| Formula | Space group | System | Functional | Remark | Result |
|---|---|---|---|---|---|
| gas-phase reaction MoO2(acac)2 + cyclo[NHSiH2NHSiH2] → MoO2(cyclo[NSiH2NHSiH2])(acac) + Hacac | - | second reactant: a molecular model of a silazane ring of two Si; surface modeled: silicon nitride; Hacac: acetylacetone (enol), acac: acetylacetonate | ωB97X-D3(BJ) (ωB97X-V for some structures) | a structure keeps a stray imaginary mode | Δ‡S at 298 K and 1 bar (singlet PES, referenced to separated reactants) -185.7 J/(mol K); zero-point vibrational energy contribution to the enthalpy of activation from separated reactants along the singlet path -7.8 kJ/mol |
| a-In–Ga–Zn–O with cation ratio In:Ga:Zn = 1:1:4 | - | O atom (bonded to 4 Zn; 3.26 Å from the defect) at an O vacancy with one H 2.9 Å away (charge -1; as H on metal; the missing O was bonded to 4 Zn; the metals nearest to the vacant site are Zn at 1.1 Å, Zn at 1.6 Å, Zn at 2.2 Å, Zn at 3.2 Å and Zn at 3.3 Å) | HSE06 on r2SCAN geometries | such values missed their lab check; a learned potential made the glass; metals trap two of the electrons, and in HSE06 such forms are almost never as stable as charge +1; includes a lasting rearrangement of the glass | C_Q(¹⁷O) -2.19 MHz |
| monoclinic Al<sub>7</sub>ScN<sub>8</sub> | Cm, No. 8 | erbium dopant on an aluminum site, ordered alloy, Wyckoff position 2a, coordinated by 4 N at an average distance of 1.91 Å | DD-RSH-CAM | a charge may not be stable; 4f levels left out | charge-state transition level (0/-) referenced to the VBM 5.97 eV; charge-state transition level (0/-) under the CBM 0.03 eV |
| amorphous ternary oxide containing gallium and zinc in a mole ratio of 5 to 1 | - | O atom (bonded to 3 Ga; 3.39 Å from the defect) at interstitial H (charge +1; as a hydroxyl; nearest metals Ga at 2.4 Å, Zn at 2.5 Å, Ga at 3.0 Å, Ga at 3.1 Å and Ga at 3.2 Å) | r2SCAN meta-GGA | such values missed their lab check; a learned potential made the glass | C_Q(¹⁷O) 5.75 MHz; EFG asymmetry parameter η 0.36 |
| alpha-quartz germanium(IV) oxide | P3<sub>1</sub>21, No. 152 | phosphorus dopant on a germanium site complexed with an yttrium dopant on a germanium site, charge 0, C1 symmetry, local vibrational mode: the 4th highest of 9, mainly a stretch of O-P | r2SCAN meta-GGA | its lab check passed, but had no case like this; may lie within the host's longitudinal optical band | harmonic frequency 1012 cm-1 |
| clean diamond C(100)(2×1), symmetric-dimer reconstruction | - | C atom (in C8H23HfN4; bonded to 2 H and N, and to C of the surface) of reacted Hf(NMe2)4 (split into C8H23HfN4 (on C) and H (on C)), areal coverage of 0.99 per square nanometer | r2SCAN ΔSCF on r2SCAN+rVV10 geometries | its lab check passed, but had no case like this; other products may be lower | BE(C 1s) relative to E<sub>vac</sub> of the surface prior to adsorption (single-line experimental calibration) 291.18 eV; C 1s binding energy shift relative to the substrate peak 0.23 eV; C 1s CLS in the initial-state approximation, relative to the substrate peak -0.29 eV; C 1s core-level shift from the substrate line (final-state part only) 0.52 eV |
| reaction SiH4* → SiH3* + H* on Si-terminated MnP-type RhSi(011) (axes b < a < c) precovered with 4.4 PF3 per nm² | - | periodic surface cell of 1.58 square nanometres | harmonic transition-state theory on optB88-vdW//rev-vdW-DF2 | the same calculation in rev-vdW-DF2 missed its lab check on clean surfaces' barriers; no saddle was found on the path | log10(k<sub>rev</sub>/s⁻¹) at 300 °C, per site at unit coverages 10.8 |
| monoclinic zirconium(IV) oxide | - | aluminum dopant on a zirconium site complexed with a silicon dopant on a zirconium site, charge-state-specific ground-state geometry | HSE06 hybrid DFT | not checked against measurements | defect relaxation volume in charge state -1 at E<sub>F</sub> = E<sub>VBM</sub> -5.2 Å³; relaxation volume for q = -1, E<sub>F</sub> at the CBM -4.7 Å³; ∂E^f/∂ε<sub>biax</sub>, (001) plane, tensile ε > 0, q = -1, E<sub>F</sub> = VBM 277 meV/%; ∂E<sub>form</sub>/∂ε for [100] uniaxial loading with free lateral relaxation, tensile strain positive, charge -1, Fermi energy at the VBM 77 meV/% |
| HF-induced splitting of the Si–N bond in a water-solvated silicon nitride cluster (SiF<sub>3</sub>-NHSiF<sub>3</sub>) | - | 3 additional explicit water molecules, 1 M etchant, associative mechanism | ωB97M-V/SMD//B3LYP-D4 | this method missed its lab check | third-intermediate (adduct) electronic energy relative to the reactants at infinite separation -112.4 kJ/mol; electronic energy of the fourth transition state relative to the separated reactants (Si-N breaks and H transfer) -84.0 kJ/mol; relative electronic energy of the product complex (separated reactants set to zero) -103.3 kJ/mol |
| diffusion of the pair of substitutional Cu and a vacancy on Al sites along the Σ3 (112)[1-10] symmetric tilt grain boundary in CsCl-type IrAl | - | - | r2SCAN meta-GGA | not checked against measurements | defect segregation energy, E<sub>seg</sub>, from the IrAl bulk to the boundary (negative for attraction) 0.53 eV |
| a Si dangling bond (backed by two Si and one O) near the interface of Al2O3 on Si(001) | - | 0.6 Å into the Si from interface 1, the upper (001) face of Si against Al2O3, total charge 0, reaction: Si-H → bare Si + H on a nearby anion | RPBE + transition-state theory with a kT/h prefactor | one path at one site in one model; the same calculation in HSE06 missed its lab check | lg(k<sub>f</sub>/s⁻¹), ZPE-corrected, at 125 °C -8.6; lg(k<sub>f</sub>/s⁻¹), ZPE-corrected, at 400 °C 0.4 |
| silicon (110) surface, fully hydrogen-terminated with one H per top Si atom, after adsorbing 3.2 HCl per nm² | - | removal of one surface atom as SiCl4(g), in-plane supercell area: 1.25 nm2 | rev-vdW-DF2//r2SCAN+rVV10 | not checked against measurements; a rebuilt layer, which a real surface needn't reach; an upper bound | energy required for removal at the least strongly held site found, any ligands being taken from the surface 0.38 eV |
| HfO<sub>2</sub> (orthorhombic, (100) orientation) on SiO<sub>2</sub> (amorphous) | - | Hf atom (bonded to 7 O at 2.00 to 2.30 Å; 3.0 Å from the defect's centre; 1.1 Å into the orthorhombic HfO2 from the interface) at interstitial H (charge +1; 1.4 Å into the amorphous SiO2 from the interface) in a stack | PBEsol ΔSCF on HSE06 geometries | atoms' shifts narrowly missed their lab check; one small model of the interface; the frozen core made Hf's shifts 21% too large in test molecules | XPS binding-energy shift of Hf 4f from the same atom's defect-free value 0.56 eV; initial-state component of the Hf 4f CLS vs. the same atom in the defect-free cell 0.59 eV; final-state contribution to the Hf 4f core-level shift relative to the same atom without the defect -0.03 eV |
| Zn4SeS3 | P-43m | interstitial Pd, an ordered alloy | r2SCAN with HSE06 band edges | a lower state may be missing | zero-phonon line energy E<sub>ZPL</sub> for capture of an electron by the defect with charge +1 2.09 eV; reorganisation energy λ for electron capture by a centre of charge +1 0.69 eV; PL FWHM (300 K, electron capture, initial charge +1) 0.45 eV |
| Sb substituted at the Ru position in non-crystalline Ru<sub>72</sub>B<sub>28</sub> | - | arithmetic mean over sites | RPBE on r2SCAN geometries | not checked against measurements; a learned potential made the glass; only 1 site gave a value; sites were chosen for an easy hop of the host's atom | energy barrier for hopping into an adjacent Ru vacancy 0.61 eV |
| water-induced Si–O bond scission in aqueous SiH<sub>2</sub>(GeH<sub>3</sub>)-OH (a molecular model of SiGe) | - | associative route in pure H₂O, 3 explicit waters in addition to the reactants | ωB97M-V/C-PCM//B3LYP-D4 | this method missed its lab check | Gibbs free energy barrier at 25 °C (largest rise from the reactants or any preceding minimum) 97.3 kJ/mol; log10 k (Eyring, per bond, k in s⁻¹, 25 °C, pure water) -4.3 |
| H-adsorbed GaAs(110) (θ = 3.0 H/nm², initially adsorbate-free surface) | - | reaction 1/2 H2(g) → H(surface), in-plane supercell area: 1.35 nm2 | RPBE//r2SCAN+rVV10 | r2SCAN+rVV10 missed its lab check on metals | mean energy change of the reaction on going from zero to this coverage 0.06 eV; average ΔE of reaction over the coverage range from 1.5 per nm² to the present coverage 0.03 eV |
| amorphous ternary oxide containing indium and gallium in a mole ratio of 1 to 2 | - | In atom (bonded to 5 O; 2.71 Å from the defect) at interstitial H (charge +1; as a hydroxyl; nearest metals Ga at 2.4 Å, In at 2.6 Å, In at 2.7 Å, In at 3.0 Å and Ga at 3.1 Å) | r2SCAN meta-GGA | such values missed their lab check, which had only other elements; a learned potential made the glass | ¹¹⁵In NQCC (C_Q) 200 MHz; EFG asymmetry parameter η 0.67 |
| amorphous InGaZnO4 | - | O atom (neighbours Ga at 1.81 Å (which has 4 O), In at 2.17 Å (5 O), In at 2.21 Å (6 O); 3.6 Å from the defect) at an O vacancy with one H 4.1 Å away (charge 0; as H on metal; the missing O was bonded to 2 In, 1 Ga and 1 Zn; the metals nearest to the vacant site are In at 1.9 Å, In at 2.1 Å, Zn at 2.2 Å, Ga at 3.3 Å and Ga at 3.4 Å) | HSE06 on r2SCAN geometries | not checked against measurements; a learned potential made the glass; it may ionize in a larger cell; this form is never the stable one in HSE06 | oxygen-17 isotropic hyperfine coupling (HFC) -63.2 MHz; smallest-magnitude principal component of the oxygen-17 hyperfine interaction -51.8 MHz; principal ¹⁷O HFCC (middle in magnitude) -51.9 MHz; ¹⁷O hyperfine principal value (largest in magnitude) -85.8 MHz |
| short-circuited W(110)/HfO<sub>2</sub>(001)/W(110) capacitor with a polar Pca2_1 film | - | 8 cation planes thick, bcc W strained to fit the film, abrupt single-domain model, polarization counted from cubic fluorite, with 1/2 O added for each outermost cation at its top interface, polarized away from the top interface | HSE06 band edges on the r2SCAN+rVV10 line-up | this method missed its lab check | electron injection barrier at the electrode from which the polarization points away 2.45 eV; electron barrier height for polarization directed toward the interface 2.76 eV; hole barrier height for polarization directed away from the interface 3.70 eV; p-type Schottky barrier with polarisation pointing towards the interface 3.39 eV |
| W-site Si at the symmetric tilt grain boundary with (103) boundary plane and [010] tilt axis in C11b WSi<sub>2</sub> | - | antisite areal density 1/1.00 nm⁻² | r2SCAN meta-GGA | not checked against measurements | antisite segregation energy to the free surface relative to a substitutional site in bulk WSi<sub>2</sub>, most stable site on either fracture surface (negative if bound) -4.94 eV |
| monoclinic hafnium(IV) oxide | - | nitrogen dopant on an oxygen site complexed with a tantalum dopant on a hafnium site, -1 charge state, spin-1/2, at the O site with 4 Hf neighbors at an average distance of 2.20 Å, near-C1 symmetry | DD-PBE0 on HSE06 geometries | - | total spin-up minus spin-down population of the Hf atoms 0.10 electrons; total spin-up minus spin-down population of the N atoms 0.03 electrons; total spin-up minus spin-down population of the O atoms 0.23 electrons; total spin-up minus spin-down population of the Ta atoms 0.64 electrons |
| amorphous SiO2 with 4.1 OH per nm² | - | P atom (in ClOP; bonded to O and Cl, and to 2 O of the surface) of the adsorbed product of the step O-H* + O-POCl2* → (O)2POCl* + HCl (earlier: POCl3 binds at O-H and loses Cl as HCl), coverage 0.69 per nm² | r2SCAN+rVV10 | one small patch, and a learned potential made the glass; the surface is metastable, as it has a lower form; the product may have lower forms | interatomic distance between bonded P and O atoms 1.47 angstrom; interatomic distance between bonded P and Cl atoms 2.00 angstrom; adsorbate–surface P–O bond length 1.56 angstrom; Δz above the uppermost heavy atom of the adsorbate-free surface 0.3 angstrom |
| wurtzite-type AlN with iron substituted on 8.33% of the cation sites | - | relaxed lattice parameters and positions (zero stress), one Al<sub>44</sub>Fe<sub>4</sub>N<sub>48</sub> SQS, no configurational averaging | r2SCAN+rVV10 | - | effective coordination number of Al 4.0; average bond distance of Al to its bonded neighbors 1.890 angstrom; effective coordination number of Fe 4.0; average bond distance of Fe to its bonded neighbors 1.960 angstrom; effective coordination number of N 4.0; average bond distance of N to its bonded neighbors 1.895 angstrom |
| hydroxylated α-Al<sub>2</sub>O<sub>3</sub>(0001) with 15.3 bridging OH per nm² | - | recoil ejection of Al from the surface, T = 0 K, cell area A = 1.37 nm², outward recoil ⊥ surface, Al bound to 6 substrate O atoms, height −1.76 Å relative to the topmost atom | r2SCAN meta-GGA | - | mean Al-O bond length between it and the substrate before the kick 1.88 angstrom; Bader charge on the kicked Al atom before the kick 2.50 e; avg. Bader charge (bonded O neighbors, pre-kick) -1.58 e |
| amorphous ternary oxide containing indium and gallium in a mole ratio of 3 to 1 | - | Ga atom (bonded to 5 O; 2.69 Å from the defect) at an O vacancy with one H 3.6 Å away (charge -1; as H on metal; the missing O was bonded to 3 In and 1 Ga; the metals nearest to the vacant site are Ga at 1.3 Å, In at 1.7 Å, In at 2.6 Å, In at 2.6 Å and In at 3.7 Å) | LAK on r2SCAN geometries | such values missed their lab check; a learned potential made the glass; metals trap two of the electrons, and in HSE06 such forms are almost never as stable as charge +1; the sign means little, as η is near 1 | ⁷¹Ga quadrupolar coupling constant C_Q 15.7 MHz |
| thermal ALD of Ru on Ru(10-15) from Ru(dmpd)2, then N2H4 | - | doses: 10 Pa for 2 s then 100 Pa for 10 s, with 5 s purges, dmpd: 2,4-dimethylpentadienyl | a mean-field microkinetic model on RPBE//rev-vdW-DF2 (worse than guessing on published processes) | this model missed its lab check; every site acts as a step edge in the model; the precursor already loosens a ligand as it lands; the model has no sink for the precursor's carbon, so any that stays limits growth; no growth of Ru; that may be false, as this functional puts deposition too far uphill | net Ru deposition per ALD cycle at 400 °C 0.063 atoms/nm² |
| clean (10-10) surface of GaN | - | N atom (in C6H16NSi; bonded to 2 C and Si, and to Ga of the surface) of reacted SiH3(NiPr2) (split into C6H16NSi (on Ga and N) and H (on Ga)), areal coverage of 1.01 per square nanometer | HSE06 ΔSCF on r2SCAN+rVV10 geometries | its lab check passed, but had no case like this; other products may be lower | BE(N 1s) relative to E<sub>vac</sub> of the surface prior to adsorption (single-line experimental calibration) 404.46 eV; N 1s binding energy shift relative to the substrate peak 2.67 eV |
| hexagonal Al<sub>3</sub>Zr<sub>4</sub> | P6/mmm, No. 191 | antisite mixing between the sublattices, LRO parameter 0.01, ordered = 1, random = 0, no phonons, orientation-averaged | r2SCAN + Kubo-Greenwood on PBEsol geometries | not checked against measurements; the lattice partly rebuilt itself on relaxing; a cell changed shape, which a film might not allow | ρ<sub>res</sub> 185 micro-ohm cm |
| reaction CH3C(CH2)CH2* → tmm* + H* on Al/Cu-terminated η2-CuAl(001) (axes b < c < a) | - | tmm: trimethylenemethane | harmonic transition-state theory on optB88-vdW//rev-vdW-DF2 | the same calculation in rev-vdW-DF2 missed its lab check on barriers; the barrier may be too low, as DFT didn't follow the whole path | log10 of the forward rate coefficient in s⁻¹ at 200 °C 4.6; log10 of the forward rate coefficient in s⁻¹ at 300 °C 6.0; log10 of the forward rate coefficient in s⁻¹ at 400 °C 6.9; log10(k<sub>rev</sub>/s⁻¹) at 300 °C, per site at unit coverages 2.5 |
| cubic molybdenum | Im-3m, No. 229 | (100) cleavage through a layer of substitutional Fe on Mo sites, 2.52 Fe atoms/nm² (1 per 4 primitive in-plane cells), charge-neutral supercell, cleavage plane between atomic layers 1.58 Å apart, Fe in the crystal prior to cleavage | r2SCAN meta-GGA | r2SCAN probably overstates the clean faces' magnetism | QTAIM atomic charge q(Fe) -0.04 e; minimum Fe-Mo distance 2.726 angstrom; μ(Fe) 2.95 μB; elongation along the sheet normal -0.04 angstrom |
| MnCl<sub>2</sub> (bulk) | R-3m | etch reaction MnCl2(s) + 2 CH3SH(g) → Mn(SCH3)2(g) + 2 HCl(g) | ωB97M-V//r2SCAN+rVV10 | only r2SCAN+rVV10 has a lab check's verdict | energy of the overall reaction per atom removed 4.05 eV |